tetragonal Sc5Ru4Au [P4/mmm, no. 123], (110) surface plane, 9.1 Å thick film | HSE06 | E_vac − E_F 3.96 eV
Zr3RuZn2 [P-3m1], (10-10) surface, 15.9 Å film | PBEsol | E_vac − E_F 3.72 eV